Computed values

compound & symmetry & system & method & remark & result \\
\hline
monoclinic titanium tantalum carbide TiTa$_{2}$C$_{2}$ & C2/c, No. 15 & interstitial Cu (Cu$_\text{i}$) & DFT-r2SCAN & - & Cu–host binding energy for a single guest atom -2.29 eV; volume change on inserting one Cu atom 12.6 Å³; net cell magnetic moment change ΔM for one added Cu atom 0.00 Bohr magnetons \\
monoclinic yttrium tantalum nitride YTa$_{3}$N$_{6}$ & P2$_{1}$/m, No. 11 & interstitial Cu (Cu$_\text{i}$) & DFT-r2SCAN & may include the filling of a band & Cu–host binding energy for a single guest atom -1.83 eV \\
Cd3Zn2TeSe4 & Imm2 & interstitial Cu & DFT-r2SCAN & may include the filling of a band & Cu–host binding energy for a single guest atom -1.99 eV \\
rhombohedral ordered Ba$_{0.5}$Sr$_{0.5}$O & R$\bar{3}$m, No. 166 & interstitial Cu (Cu$_\text{i}$) & DFT-r2SCAN & may include the filling of a band & Cu–host binding energy for a single guest atom -3.75 eV \\